AbbA CbbC-stacked GaSe-type In2SSe bilayer, upper layer S-In-In-Se and lower layer Se-In-In-S from the bottom, stacking order: bottom → top, anions: uppercase / r2SCAN+rVV10 (remark: not checked against measurements) / energy difference from the AbbA BaaB stacking 5.71 meV per unit cell / van der Waals gap (distance between facing atomic planes) 2.952 Å / interlayer shear mode frequency in the rigid-layer approximation 15.1 cm⁻¹ / LB mode frequency (rigid-layer approximation) 23.6 cm⁻¹